First-principles data

crystal & space group & functional & mean bond length at the P site for 3-fold coordination [Å] & mean bond length at the As site for 3-fold coordination [Å] \\
\hline
Na2Be2AsP & C2/m & r2SCAN & 2.130 & 2.196 \\